DFT-HSE06 gives a neutral sulfur-on-tellurium antisite defect (site 5 of 7) in W₄STe₇ in Pm (24-atom supercell, referenced to the pure elements) (remark: doubtful: it includes the strain energy of another functional's geometry) a formation enthalpy of -1.02 eV.
DFT-r2SCAN gives a neutral tantalum-on-niobium antisite defect in NbTa₂TiC₄ in P4/mmm (32-atom supercell, referenced to the pure elements) a formation enthalpy of -0.12 eV.
DFT-r2SCAN gives a neutral gallium-on-palladium antisite defect in GaPdLaN in P4/nmm (32-atom supercell, referenced to the pure elements) a formation enthalpy of 0.69 eV.
mBEEF gives a neutral titanium self-interstitial in Mo₃TiTe₈ in P6̄m2 (36-atom supercell, referenced to the pure elements) (remark: doubtful: it includes the strain energy of another functional's geometry) a formation enthalpy of 0.98 eV.
DFT-PBEsol gives a neutral nitrogen self-interstitial in Hf₄MgN₅ in I4/m (30-atom supercell, referenced to the pure elements) a formation enthalpy of 3.56 eV.
SCAN+rVV10 predicts that a neutral magnesium-on-zirconium antisite defect in InRhZrMg in F4̄3m (32-atom supercell, referenced to the pure elements) (remark: doubtful: it includes the strain energy of another functional's geometry) has a formation enthalpy of 1.55 eV.
SevenNet-l3i5 (machine-learned potential) gives a neutral indium vacancy (site 2 of 2) in SnIn₂SrO₆ in R3 (40-atom supercell, referenced to the pure elements) a formation enthalpy of 6.63 eV.
DFT-r2SCAN predicts that a neutral tellurium vacancy in Tl₂MgSiTe₄ in I4̄2m (32-atom supercell, referenced to the pure elements) (remark: doubtful: it includes the strain energy of another functional's geometry) has a formation enthalpy of 1.97 eV.
MS0 predicts that a neutral iridium vacancy in Ir₂TiCaGe in I4̄m2 (25-atom supercell, referenced to the pure elements) (remark: doubtful: it includes the strain energy of another functional's geometry) has a formation enthalpy of 2.31 eV.
N12 predicts that a neutral gold-on-zinc antisite defect in ZnAu₂Ni in P4/mmm (32-atom supercell, referenced to the pure elements) (remark: doubtful: it includes the strain energy of another functional's geometry) has a formation enthalpy of 1.02 eV.
DFT-PBEsol gives a neutral rhodium-on-arsenic antisite defect (5-fold site) in Rh₄TiCa₂As₃ in P4̄m2 (30-atom supercell, referenced to the pure elements) a formation enthalpy of 2.63 eV.
DFT-r2SCAN gives a neutral iron-on-cobalt antisite defect in Ni₂CoFe in P3̄m1 (36-atom supercell, referenced to the pure elements) a formation enthalpy of -0.17 eV.
MACE-MPA-0 (machine-learned potential) predicts that a neutral aluminum-on-lanthanum antisite defect in AlLa₃O in Pm3̄m (40-atom supercell, referenced to the pure elements) has a formation enthalpy of 1.37 eV.
r2SCAN+SOC predicts that a neutral platinum vacancy (site 4 of 5) in Pt₁₄HfMg in P4/mmm (32-atom supercell, referenced to the pure elements) (remark: doubtful: it includes the strain energy of another functional's geometry) has a formation enthalpy of 1.28 eV.
DFT-PBEsol gives a neutral Zn vacancy in CaCu2Zn3 in P6/mmm (36-atom cell, from the pure elements) a formation enthalpy of 1.29 eV.
DFT-PBEsol gives a neutral aluminum vacancy (site 1 of 5) in Al₅InN₄P₂ in Cm (36-atom supercell, referenced to the pure elements) a formation enthalpy of 0.81 eV.